DFT results

Compound & Symmetry & Case & Theory & Remark & Result \\
\hline
B2 ruthenium monoaluminide & Pm-3m & Ag-on-Al substitution (Ag_Al) & DFT-PBEsol & not checked against measurements & relaxation volume 4.0 Å³; slope of the formation energy with tensile biaxial strain in the (001) plane -57 meV/%; slope of the formation energy with tensile strain under uniaxial stress along [100] -19 meV/% \\
α-quartz silicon dioxide & P3221 & Mg-on-Si substitution (Mg_Si), lowest-energy configuration for each charge state & HSEsol & not checked against measurements & relaxation volume (charge -2, Fermi level at the valence band top) 15.4 Å³; relaxation volume (charge -2, Fermi level at the conduction band bottom) -18.0 Å³; slope of the formation energy with tensile biaxial strain in the (001) plane (charge -2, Fermi level at the valence band top) -72 meV/%; slope of the formation energy with tensile strain under uniaxial stress along [100] (charge -2, Fermi level at the valence band top, minimum over orientations) -48 meV/%; slope of the formation energy with tensile strain under uniaxial stress along [100] (charge -2, Fermi level at the valence band top, maximum over orientations) 0 meV/% \\
cubic AlIr & Pm-3m & one O atom captured by the Al monovacancy, O coordinated by 4 Al and 1 Ir, one Ir displaced from its lattice site onto the Al sublattice & DFT-r2SCAN & the real crystal is probably full of vacancies, unlike this ideal one; rough, from a coarse k-mesh & relaxation volume 0.2 Å³ \\
4H-SiC & P63mc & Ca on Si's site, in its lowest form at each charge & DD-r2SCAN & not checked against measurements & relaxation volume (charge -2, Fermi level at the valence band top) 15.1 Å³; relaxation volume (charge -2, Fermi level at the conduction band bottom) 14.2 Å³; slope of the formation energy with tensile biaxial strain in the (001) plane (charge -2, Fermi level at the valence band top) -394 meV/%; slope of the formation energy with tensile strain under uniaxial stress along [100] (charge -2, Fermi level at the valence band top) -157 meV/% \\
wurtzite aluminium nitride & P63mc & C-on-N substitution paired with an O-on-N substitution (C_N–O_N), lowest-energy configuration for each charge state & DFT-r2SCAN & not checked against measurements & relaxation volume (charge +1, Fermi level at the valence band top) 3.1 Å³; relaxation volume (charge +1, Fermi level at the conduction band bottom) 9.8 Å³; slope of the formation energy with tensile biaxial strain in the (001) plane (charge +1, Fermi level at the valence band top) -23 meV/%; slope of the formation energy with tensile strain under uniaxial stress along [100] (charge +1, Fermi level at the valence band top, minimum over orientations) -14 meV/%; slope of the formation energy with tensile strain under uniaxial stress along [100] (charge +1, Fermi level at the valence band top, maximum over orientations) -1 meV/% \\
monoclinic HfZrO4 (hafnium zirconate) & Pc & Cr interstitial defect (Cr_i), chemically ordered alloy, most stable configuration on the diffusion path & DFT-HSE06 & a rival form or path lies close; not checked against measurements & relaxation volume (charge 0) 11.0 Å³ \\
diamond cubic elemental silicon & Fd-3m & substitutional Sc dopant (Sc_Si), lowest-energy configuration for each charge state & DD-r2SCAN & - & relaxation volume (charge -1, Fermi level at the valence band top) 15.0 Å³; relaxation volume (charge -1, Fermi level at the conduction band bottom) 17.8 Å³; slope of the formation energy with tensile biaxial strain in the (001) plane (charge -1, Fermi level at the valence band top) -118 meV/%; slope of the formation energy with tensile strain under uniaxial stress along [110] (charge -1, Fermi level at the valence band top) -55 meV/% \\
wurtzite gallium(III) nitride & - & Mg-on-Ga substitution paired with a missing Ga atom (Mg_Ga–V_Ga), in the lowest-lying minimum on its diffusion path & DFT-PBEsol & the pair may not be bound; a rival form or path lies close; not checked against measurements & relaxation volume (charge -4, Fermi level at the valence band top) 8.4 Å³; relaxation volume (charge -4, Fermi level at the conduction band bottom) -14.0 Å³ \\
WN & Pm-3m & interstitial H, most stable site, H next to 6 W & DFT-r2SCAN & rough, from a coarse k-mesh & relaxation volume 1.0 Å³ \\
hexagonal lanthanum(III) oxide & P-3m1 & Al-on-La substitution paired with a missing O atom (Al_La–V_O), lowest-energy configuration for each charge state & DD-r2SCAN & not checked against measurements & relaxation volume (charge +1, Fermi level at the valence band top) -2.9 Å³; relaxation volume (charge +1, Fermi level at the conduction band bottom) -2.4 Å³ \\
cubic AlPd & P213 & Pd on the Al site (Pd_Al) & DFT-r2SCAN & - & relaxation volume (128-site supercell) 3.2 Å³; Bader charge of the antisite Pd atom -0.50 e \\
Ni5Al3 & Cmmm & Cl on Ni's site, the 2a Ni site, with the a axis shorter than b & DFT-r2SCAN & - & relaxation volume (192-site supercell) 10.6 Å³; distance from the defect atom to the nearest Ni atom 2.21 Å; displacement of the Cl defect atom from the center of its site 0.48 Å; Bader charge of the Cl defect atom -0.88 e \\